DFT results

At the r²SCAN molecular dynamics level, one impact of a neutral 15 eV Ar atom on clean Ge(100)-p(2×2) with buckled dimers (θi = 0° from the normal, aim point 0.1 Å off the topmost Ge, impact parameter b = 0.10 Å (top Ge) and 1.87 Å (Ge, 1.6 Å deep), T_slab = 0 K, depth = 0 at the topmost host atom, positive downward) (remark: one trajectory, not a mean) shows an instantaneous slab kinetic energy (t = 1.3 fs) of 0.00 eV, an instantaneous slab kinetic energy (t = 8.9 fs) of 0.00 eV, an instantaneous slab kinetic energy (t = 16.7 fs) of 0.01 eV, an instantaneous slab kinetic energy (t = 24.8 fs) of 0.17 eV, an instantaneous slab kinetic energy (t = 33 fs) of 3.06 eV and an instantaneous slab kinetic energy (t = 46.9 fs) of 11.77 eV.
According to r²SCAN molecular dynamics, one impact of a neutral 25 eV Cl atom on bare amorphous InGaZnO4 (incident along the normal, on a line that passes 0.86 Å from O 2.0 Å below the top and 1.02 Å from Zn 2.0 Å below the top, slab at 0 K, depths below the host's highest atom, negative above it) (remark: one trajectory, not a mean; a learned potential made the glass) has an Ek(projectile) at t = 0.8 fs of 25.19 eV, an Ek(projectile) at t = 6.1 fs of 25.37 eV, an Ek(projectile) at t = 11.5 fs of 25.74 eV, an Ek(projectile) at t = 16.8 fs of 25.20 eV, an Ek(projectile) at t = 22.5 fs of 16.69 eV and an Ek(projectile) at t = 25.6 fs of 9.27 eV.
At the HSE06 on r²SCAN geometries level, an O atom (bonded to 1 In, 1 Ga and 1 Zn; 2.74 Å from the defect) (the higher in coupling of 2 such) at an O vacancy (charge +2; the missing O was bonded to 2 Ga and 1 Zn; nearest metals Ga at 2.0 Å, Zn at 2.2 Å, Ga at 2.2 Å, Ga at 2.9 Å and Ga at 2.9 Å) in amorphous multicomponent oxide with In, Ga and Zn cations in a mole ratio of 1:3:2 (remark: such values missed their lab check; a learned potential made the glass) shows a ¹⁷O NMR quadrupolar coupling parameter C_Q of 6.56 MHz.
According to DD-PBE0 on HSE06 geometries, the (Be_Ga–Mn_Ga) defect complex in wurtzite gallium(III) nitride (space group P63mc) (charge +1, spin 1, about Cs symmetry, nucleus: N with 1 Mn at 1.83 Å and 3 Ga at 2.02 to 2.04 Å, 1.83 Å from the atom with the most spin, mean of 2 alike) has an a_iso(¹⁴N) of -2.56 MHz, a nitrogen-14 anisotropic hyperfine parameter (A∥ − a)/2 of -1.95 MHz, a ¹⁴N NQCC of 1.11 MHz and a spin density integrated over the atom's Voronoi cell of -0.038 electrons.